First-principles data

Sc$_{2}$LaAl$_{9}$ (space group R-3m) by OFR2 (remark: doubtful: it includes the strain energy of another functional's geometry) -> formation energy -0.39 eV per atom
TiAg4Al (space group Cmmm) by r2SCAN+SOC -> formation energy -0.02 eV per atom
InAl$_{3}$Sb$_{4}$ (space group Cm) by r2SCAN+D4 -> formation energy -0.22 eV per atom
CdTlF$_{6}$ (space group P-1) by HSE06+D3(BJ) -> formation energy -1.58 eV per atom